DFT results

Q: What does PBE0-D3(BJ)//ωB97X-D3(BJ) give for the gas-phase dissociative electron attachment e⁻ + YCl2(NEtMe) → YCl(NEtMe) + Cl⁻ (remark: not checked against measurements)?
A: The thermodynamic threshold (T = 0 K) is 1.78 eV.

Q: What does r²SCAN give for interstitial H in a-InGaZnO4 cooled at a rate of 3 K ps⁻¹ (site-averaged) (remark: a learned potential made the glass; not checked against measurements; leaves out levels buried in the valence band, so may be too shallow; some of its traps are shallow in r2SCAN, and may ionise in a larger cell)?
A: The filled Kohn-Sham defect level relative to the conduction band minimum (charge -1, as a hydroxyl beside two trapped electrons) is -0.32 eV.

Q: What does r²SCAN on r²SCAN+rVV10 geometries give for the reaction Si-O + H2O → Si-OH + H-O of one molecule with one Si-O bond in amorphous SiO2 of low density (at one 1.61 Å bond picked as typical, with the attacked Si bonded to 4 O, and the leaving O to 2 Si at an angle of 146° to the bond) (remark: not checked against measurements; the glass is a bond-switching model)?
A: The relative energy ΔE of the reactant complex (free gas + empty glass = 0) is -0.26 eV.

Q: What does r²SCAN+rVV10 give for isolated Al atom on substrate-free 1T-SnS2 single layer with a cross-layer S vacancy pair on nearest-neighbour top and bottom sites (remark: not checked against measurements)?
A: The barrier to cross the sheet from its most stable binding site is 1.75 eV.

Task: estimate the PBEsol result for the band of the As-H stretch of AsH2 bonded to Ge (the lower in wavenumber of 2 such; one mode per cell) at the reacting site after the step AsH3(g) → AsH2* + H* (at neighbouring atoms of two dimers in one row (bare Ge and bare Ge)) on clean Si(001)-(2×1) surface (2.4 nm² supercell) (remark: the product may have lower forms).
Answer: average bond length for the stretching mode 1.541 angstrom

Task: estimate the LC-ωPBE-D3(BJ)/SMD//B3LYP-D4 result for aqueous-phase rupture of the Si–O linkage in SiF3-OGe(OH)3, a cluster mimicking the oxide on SiGe, by the HF2⁻ anion (second alternative to the lowest reaction path found, via an associative mechanism, 3 extra explicit waters, c(etchant) = 1 mol/L) (remark: this method missed its lab check; rough, as a constrained structure stands in for a saddle).
Answer: maximum Gibbs energy rise from the reactants or any minimum to a later transition state at 25 °C 31.0 kJ mol⁻¹

Task: estimate the PBEsol result for nickel monosilicide (Pnma) (isostructural with MnP, b axis shortest and c longest, compressed in the [001] direction and otherwise free to deform) (remark: not checked against measurements; the functionals may not fail in the same way; not well converged with the k-mesh, so an early peak may not be real).
Answer: ideal compressive strength (first maximum of the true stress) 7.56 GPa and engineering compression strain ε_peak corresponding to the peak stress 7.4 %

Task: estimate the rev-vdW-DF2 result for one Ta atom filling a single Si vacancy 4.4 Å beneath the Co/Si-terminated (100) facet of CoSi (remark: this method missed its lab check on pure metals; the clean slab may be magnetic).
Answer: formation energy of substitutional Ta on the Si site (referenced to the elemental solids) 1.25 eV

Q: What does CCSD(T)//PBE0-D3(BJ) give for the gas-phase reaction SnH3(OEt) → SnH2 + EtOH (remark: not checked against measurements)?
A: The ΔH‡ (298 K), one step is 191.3 kJ mol⁻¹.

Task: estimate the r²SCAN result for a Ga atom (bonded to 4 O; 3.40 Å from the defect) at an O vacancy (charge +2; the missing O was bonded to 1 In, 1 Ga and 2 Zn; nearest metals Zn at 2.4 Å, Zn at 2.4 Å, Ga at 2.6 Å, Zn at 3.3 Å and Ga at 3.4 Å) in amorphous In-Ga-Zn oxide (In:Ga:Zn = 1:1:2) (remark: such values missed their lab check; a learned potential made the glass; includes a lasting rearrangement of the glass).
Answer: gallium-71 quadrupolar coupling C_Q 36.1 MHz and quadrupolar asymmetry 0.16

Q: What does r²SCAN+rVV10//rev-vdW-DF2 give for cleavage of fluorine from surface-bound Al(CH3)2F, with Al(CH3)2 and F both staying adsorbed, on RuAl(100) terminated by aluminum (remark: the same calculation in rev-vdW-DF2 missed its lab check)?
A: The energy barrier for the surface reaction from the adsorbed initial state is 1.21 eV and the TS energy vs. gas-phase reactant is -0.97 eV.

Task: estimate the r²SCAN+rVV10 result for wurtzite ZnO with Li on 16.7% of the cation sites and In on 16.7% of the cation sites (stress-free, one quasi-random Zn32Li8In8O48 cell) (remark: this method missed its lab check).
Answer: ion-clamped dielectric constant perpendicular to c 4.47 and ε∞ (E ∥ c) 4.58

Q: What does rev-vdW-DF2 give for the reaction TiCp(NH)Cl* → TiCp(NH)* + Cl* on N/Ti-terminated TiN(100) (remark: this method missed its lab check)?
A: The energy barrier for the surface reaction from the adsorbed initial state is 1.09 eV.

Q: What does PBE0-D3(BJ) on r²SCAN+rVV10 geometries give for the reaction Si-N + HF → Si-F + H-N of one molecule with one Si-N bond in amorphous Si3N4 (at the bond with the lowest transition state found) (remark: barely checked against measurements; a learned potential made the glass; probably about 0.2 eV too low, to judge by coupled cluster on molecules; the molecule may have easier ways to react; the attacked bond doesn't fully break)?
A: The activation energy relative to the molecule's lowest-energy state next to the bond is 0.31 eV.

Task: estimate the r²SCAN + a wind-force scattering model result for the jump of one host Si atom into a neighboring Si vacancy in Pt2Si (I4/mmm) (4.08 Å jump with fractional vector -0.5, 0.5, -0.5) (remark: this method missed its lab check; the calculated sign isn't robust; its sign is often wrong in transition metals; the jump passes through an intermediate minimum).
Answer: wind effective charge–resistivity product K for current along the hop direction (negative if the atom is pushed with the electrons) 11 uOhm cm, wind-force parameter K = Z*w ρ for c-axis current (negative when the electron wind pushes the atom along the electron flow) 69 uOhm cm and K (Z_wind × ρ, electron wind), j ⊥ c, negative in the direction of electron flow -56 uOhm cm

Task: estimate the r²SCAN with HSE06 band edges result for As_N in boron nitride (F-43m) (remark: such peaks were too low in GaN).
Answer: PL band maximum ħω_max for radiative capture of a CBM electron in charge state +1 4.18 eV